We ran r2SCAN+rVV10 on rutile TiO2 with 1 Ti replaced by Sc and 1 O by Cl in a supercell of 16 formula units (lowest-energy arrangement identified, zero stress, space group Cm (No. 8), axes of the ideal rutile cell with a ≤ b) (remark: this method missed its lab check; the rutile cell can't hold a distortion that may lower it; the cell is polar, so this may be a frozen ferroelectric's response; undoped rutile TiO2 comes out much too soft) and found that its soft-mode wavenumber along a is 83 1/cm, its soft-mode frequency ωs in the b direction is 83 1/cm, its soft-mode frequency along the c axis is 79 1/cm, its fractional soft-mode contribution to ε_ion along a is 0.20, its soft-mode fraction of the ionic dielectric constant along b is 0.20 and its c-axis soft-mode contribution normalized to the c-axis ionic dielectric constant is 0.31.
We ran harmonic transition-state theory on RPBE//rev-vdW-DF2 on the reaction H2* → 2 H* on Al-terminated γ-TiAl(110) precovered with 11.0 Cl per nm² (periodic surface cell of 1.37 square nanometres) (remark: the layer has a lower arrangement that the search missed; the barrier may be too high, as the path starts above the reactants' lowest state; the surface itself rearranges; counts from the reactant's rearranged layer; the top may be too high, as its layer is in a higher form than the reactant's; may include a further rebuilding of the surface; the layer is metastable; the saddle is mainly another motion than the bond's breaking) and found that its base-10 logarithm of the reaction probability per incident gas molecule at 300 °C, if not blocked by the layer is -18.8.
We ran PBEsol on r2SCAN geometries on Cr_i migration in Ta [Im-3m, no. 229] (remark: not checked against measurements) and found that its formation energy of the highest transition state for Cr migration, referenced to bulk Cr is 4.07 eV.
When the exchange reaction TiBr4(g) + In(CH3)3(g) → Ti(CH3)Br3(g) + In(CH3)2Br(g) is calculated with CCSD(T)//ωB97X-D3(BJ) (remark: not checked against measurements), the heat of reaction ΔH at 298 K is -14.0 kJ/mol.
When the aqueous cleavage of the Sn-O bond of SnF3-OSi(OH)3 (a cluster model of a silicate of Sn) by acid hydrolysis with H3O⁺ (hydrolytic pathway, 1 M etchant, 3 added explicit waters) is calculated with ωB97M-V/SMD//B3LYP-D4 (remark: this method missed its lab check; the metal has fewer neighbors than in many solids, so may react far more easily than its film; the metal may hold too few waters; ωB97M-V's barriers on metals are below measured ones; forms with a further bridge, which can be much lower, were left out), the gas-phase electronic contribution to the activation free energy at 25 °C is 36.5 kJ/mol, the implicit-solvent correction to the activation free energy at 25 °C is 13.1 kJ/mol, the zero-point component ΔE_ZPE of the Gibbs activation energy at 25 °C is -2.8 kJ/mol, the thermal enthalpy contribution to ΔG‡ at 25 °C is 0.5 kJ/mol and the −TΔS contribution to ΔG‡ at 25 °C is -0.5 kJ/mol.
We ran optB88-vdW//rev-vdW-DF2 on the reaction SiHOCH(CH3)2* → CH3CH(CH3)O* + SiH* on Si/Ti-terminated C54-TiSi2(131) (axes a < b < c) (remark: the same calculation in rev-vdW-DF2 missed its lab check) and found that its activation energy from the adsorbed reactant is 0.10 eV.
When a stack of two identically oriented GaSe monolayers with a lateral offset midway between those of AbbA BccB and AbbA CaaC (+2% in-plane biaxial strain, sites labeled bottom to top, uppercase for anions and lowercase for cations) is calculated with DFT (LDA) (remark: not checked against measurements), the stacking energy relative to AbbA BccB is 17.16 meV per unit cell and the spacing of the atomic planes bounding the van der Waals gap is 3.196 Å.
We ran optB88-vdW//rev-vdW-DF2 on Mo(N(CH3)2)4 adsorbed on the (321) face of molybdenum precovered with 5.4 silicon atoms per square nanometre (periodic surface cell of 1.67 square nanometres) (remark: the same calculation in rev-vdW-DF2 missed its lab check on clean surfaces) and found that its chemisorption or physisorption energy (negative if bound) is -1.42 eV.